Computed values

compound & space group & case & theory & work function Φ [eV] \\
\hline
SrAu$_2$Sn$_2$ intermetallic & P2$_1$/m, #11 & (0 1 0) surface plane, 9.2 Å film & DFT-PBEsol & 3.92 \\